First-principles data

| compound | case | method | remark | average chain tilt angle with respect to the surface normal [deg] |
|---|---|---|---|---|
| OH-terminated α-Al2O3(0001) with a bridging OH density of 15.3 nm⁻² | ordered monolayer of the silanetriol C12H28O3Si (O-H* + R-Si(OH)3 → O-Si(OH)2R* + H2O, R = dodecyl), 3.41 molecules per nm², 2 per cell | rev-vdW-DF2 | this kind of calculation missed its lab check; such tilts were far too large; the silanes aren't cross-linked | 51.5 |